DFT results

| Formula | System | Theory | Remark | Result |
|---|---|---|---|---|
| a-SiO₂ (4.1 OH/nm²) | band of the bend of OH bonded to Si (the lower in wavenumber of 2 such; 4 modes per cell) at the reacting site before the step O-H* + SiMe3Cl → O-SiMe3* + HCl, 1.5 nm² per periodic cell | DFT-PBEsol | not checked against measurements; one small patch, and a learned potential made the glass; rough, from few k-points | in-plane IR intensity per cell (x + y) 1000 km/mol |
| uncovered GaN(10-10) | band of the antisymmetric Ga-N stretch of N bonded to three Ga and Mo (mixed with the Ga-N stretch of N bonded to three Ga and Mo; the 2nd highest in wavenumber of 3 such; one mode per cell) at the reacting site after the step MoO2Cl2 → MoO2Cl* + Cl*, 1.0 nm² per periodic cell | DFT-PBEsol | not checked against measurements; the product may have lower forms | infrared intensity per cell for polarization perpendicular to the surface 17 km/mol |
| bare Cu(110) | band of the Mo-O stretch of O bonded to Cu and Mo (one mode per cell) at the reacting site after the step MoO2Cl2 → MoO2Cl* + Cl*, 1.1 nm² cell | rev-vdW-DF2 | not checked against measurements; the product may have lower forms | infrared intensity per cell for polarization perpendicular to the surface 10 km/mol |
| Si(111), with one OH on each top Si atom | band of the Mo-Cl stretch of Cl bonded to Mo (mixed with the torsion of OH bonded to Si; skeletal bend at Mo bonded to Cl and three O; one mode per cell) at the reacting site after the step O-H* + MoO2Cl2 → O-MoO2Cl* + HCl, 1.2 nm² cell | DFT-PBEsol | not checked against measurements; an idealized termination; the product may have lower forms; rough, from few k-points | in-plane IR intensity per cell (x + y) 20 km/mol |